Compound  Symmetry  Method  Heat of formation [eV/atom]
N3Nb2Ru  P-3m1, #164  MACE-MPA-0 (machine-learned potential)  -0.43
NbP2Ta  Fmm2, #42  PET-OMat-S (machine-learned potential)  -0.96